Computed values

HISS predicts that Mg on Ga's site next to a vacancy of Ga in wurtzite GaN in P63mc (net spin 0 μB at charge 0 and 1 μB at charge -1, in a metastable form at charge -1) (remark: such barriers missed their lab check, and real ones can be far lower) has a classical e⁻ capture barrier (CCD curve crossing, q_initial = 0) of 0.13 eV, an electron capture barrier from Marcus theory (initial charge state 0) of 0.10 eV and an Eb (Marcus), hole capture, q = -1 of 0.27 eV. r²SCAN with semicore states gives an O atom (bonded to 1 In and 3 Zn at 1.91 to 2.16 Å) in amorphous In-Ga-Zn oxide (In:Ga:Zn = 1:1:4) (defect-free, quenched sample 5) (remark: such values missed their lab check; a learned potential made the glass) a ¹⁷O QCC (C_Q) of -3.03 MHz. rev-vdW-DF2 gives breakdown of CH₃C(C)CH already adsorbed on Al/Co-terminated CoAl(110) into CH₃CCH* and adsorbed C (remark: not checked against measurements) a reaction energy with each species adsorbed separately of -0.69 eV. r²SCAN+rVV10//rev-vdW-DF2 gives H atoms adsorbed on the η2-phase CuAl (001) surface, Al/Cu-terminated, in the b < c < a cell setting (1.23 nm² cell) (remark: not checked against measurements; the surface itself rearranges) an average formation energy per adsorbate at a coverage of 12.2 nm⁻², relative to gas-phase H₂ of -0.03 eV, an average formation energy per adsorbate at a coverage of 14.6 nm⁻², relative to gas-phase H₂ of -0.04 eV, an average formation energy per adsorbate at a coverage of 16.2 nm⁻², relative to gas-phase H₂ of -0.03 eV and an average formation energy per adsorbate at a coverage of 20.3 nm⁻², relative to gas-phase H₂ of 0.02 eV. DFT-r2SCAN predicts that Au interstitial in hydrogenated amorphous silicon nitride (a-SiN:H, 20 at.% H) (charge 0, mean over cells' lowest sites) (remark: the glass is a bond-switching model; the guest binds to a flaw of the glass in some cells) has a q_Bader(Au) of -0.58 e and a net spin moment of 1 Bohr magnetons. DFT-r2SCAN predicts that one argon atom introduced into the amorphous TiSi structure (in one cell, at the highest saddle of the easiest endless path, with nearby atoms Ti 2.31, Ti 2.33, Ti 2.38, Ti 2.52, Ti 2.92 Å away, without zero-point energy) (remark: not checked against measurements; a most stable site has a host atom moved to another place, and a lower one may have been missed; for H in metallic glasses such barriers are mostly above the measured ones; a learned potential made the glass) has a diffusion activation energy ED of 3.35 eV. r²SCAN+rVV10 predicts that (0001)-oriented wurtzite-type Zn₀.₆₇Mg₀.₃₃O between Ru(0001) electrodes at zero bias (8 cation planes thick, ordered alloy with zigzag chains of the rarer cation, hcp Ru strained to fit the film, abrupt single-domain model, planes counted from the interface that the polarization points away from) (remark: not checked against measurements) has an electronic density of states D(EF) in cation layer 7 of 0.0073 per eV per cation and an electronic density of states D(EF) in cation layer 8 of 0.058 per eV per cation. PBE0-D3(BJ)/SMD//B3LYP-D4 predicts that Si–O bond cleavage in the aluminum silicate cluster model SiF₃–OAl(OH)₂(H₂O) by F⁻ in aqueous solution (3 further explicit waters, etchant at 1 mol/L, associative path) (remark: this method missed its lab check; includes the metal's uptake of water; the metal may hold too few waters; forms with a further bridge, which can be much lower, were left out) has a Gibbs free energy of association of the separated reactants into the reactant complex at 25 °C of -21.8 kJ mol⁻¹, a ΔG of TS1 for Si-F bond formation at 25 °C with respect to the separate reactants of -2.8 kJ mol⁻¹, a ΔG for forming the first intermediate, an adduct, from the separate reactants at 25 °C of -28.8 kJ mol⁻¹, a ΔG(separated reactants → TS2) at 25 °C (H transfer) of -18.0 kJ mol⁻¹, a ΔG(separated reactants → adduct Int2) at 25 °C of -20.7 kJ mol⁻¹ and a free-energy change at 25 °C on going from the isolated reactants to the third transition state (formation of the Si-O bond) of -3.8 kJ mol⁻¹. HSE06 ΔSCF on r²SCAN+rVV10 geometries gives a surface O atom (bonded to H and Si, and to Ta of the adsorbate; donating an H bond to O; 0.1 Å below the adsorbate-free surface's top heavy atom) beside intact adsorbed TaF5 on Si(100)-(2×1), with one OH and one H on each dimer, and every OH on the same side of the row (coverage 0.85 per nm²) (remark: its lab check passed, but had no case like this; the surface is metastable, as it has a lower form) an O 1s core ionization energy (relative to the vacuum level of the surface with no adsorbate, calibrated using one experimental peak) of 537.59 eV. DFT-PBEsol predicts that ruthenium at the Σ9 (114)[1-10] symmetric tilt grain boundary in fcc rhodium (one solute atom per 1.23 nm²) (remark: only its sign in r2SCAN was checked against measurements; the fracture surfaces are metastable) has a Δ(2γ_int) per solute atom in the Rice-Wang model, solute at its most stable site on either fracture surface (negative = embrittling) of -0.05 eV. LAK on r²SCAN geometries gives an O atom (bonded to 5 Zn; 2.87 Å from the defect) at an O vacancy (charge 0; the missing O was bonded to 4 Zn; nearest metals Zn at 1.5 Å, Zn at 1.7 Å, Zn at 2.4 Å, Zn at 2.9 Å and Zn at 3.0 Å) in amorphous ternary oxide containing gallium and zinc in a mole ratio of 1 to 5 (remark: such values missed their lab check; a learned potential made the glass; includes a lasting rearrangement of the glass) a ¹⁷O QCC (C_Q) of -3.03 MHz. PBE0-D3(BJ)/SMD//B3LYP-D4 gives the aqueous cleavage of the Si-Si bond of Si(SiH3)F2-SiH3 (a cluster model of silicon) by OH⁻ (2 further explicit waters, etchant at 1 mol/L, associative path) (remark: this method missed its lab check) a ΔG‡ at 25 °C (maximum rise in G from the reactants or any prior minimum) of 39.7 kJ mol⁻¹ and a log10 k (Eyring, per bond, k in s⁻¹, 25 °C, 1 M etchant) of 5.8. r²SCAN on HSE06 geometries predicts that a pair made of Fe on the Ga site and S on the O site (Fe_Ga–S_O) in monoclinic Ga₂O₃ (charge +2, spin 5/2, on the O site with 3 Ga at a mean 1.91 Å and the Ga site with 6 O at a mean 2.00 Å, about C1 symmetry, nucleus: O with 3 Ga at 1.88 to 2.13 Å and 1 Fe at 2.02 Å, 2.02 Å from the atom with the most spin) (remark: in a test radical the isotropic part was over 25% off the all-electron value) has an isotropic part of the ¹⁷O hyperfine tensor of -12.3 MHz and an axial component of the ¹⁷O hyperfine tensor, (A∥ − A_iso)/2 of -3.21 MHz. PBEsol on rescaled r²SCAN geometries predicts that a freestanding [110]-oriented nanowire, 1.27 nm in diameter, of TaC in Fm-3m (36 atoms per repeat, as Ta18C18) (remark: this method missed its lab check on elements' work functions) has a Φ of 4.67 eV. LAK on r²SCAN geometries predicts that cubic diamond (Fd-3m) with 1.56% substitution of C by Ge (dopant density 2.8×10²¹ cm⁻³) (periodic array of neutral dopants, at the undoped r2SCAN lattice, no spin-orbit coupling) (remark: not checked against measurements) has a free carriers per dopant in the host bands of 0.00. DFT-r2SCAN predicts that silicon dangling bond with two Si neighbors and one O neighbor, near the interface between Si(001) and HfSiO₄ (0.7 Å into the Si from interface 1, the upper (001) face of Si against HfSiO4, total charge 0, reaction: Si-H + HCl → Si-Cl + H2) (remark: one path at one site in one model; the products have a lower arrangement; only H's modes are counted; not checked against measurements) has a ZPE correction to Ea,fwd with ordinary hydrogen (protium) of -0.040 eV, a zero-point correction to the forward migration or reaction barrier for ²H of -0.028 eV, a zero-point contribution to the barrier of the back reaction with hydrogen of -0.035 eV, a zero-point contribution to the barrier of the back reaction with deuterium of -0.025 eV, a zero-point energy correction to the reaction energy, with hydrogen of -0.004 eV and a difference in zero-point energy between products and reactants, with deuterium of -0.003 eV.